crystal	space group	case	functional	remark	ideal work of separation to form two relaxed surfaces [J/m^2]
Cu (copper)	Fm$\bar{3}$m, #225	cleavage through a sheet of Ga on Cu sites in the (111) plane, Ga coverage 4.52 atoms nm⁻² or 1 per 4 primitive 1×1 cells, no net cell charge, cleavage through a 2.06 Å interlayer gap	r²SCAN	not checked against measurements	2.74